r2SCAN gives infinite-layer SrCuO2 (P4/mmm) a hole mass (in the ab plane) of 0.31 m_e.
r2SCAN gives K2NiF4-type calcium orthogermanate (I4/mmm) a hole mass (in the ab plane) of 2.3 m_e and a hole mass (along c) of 0.80 m_e.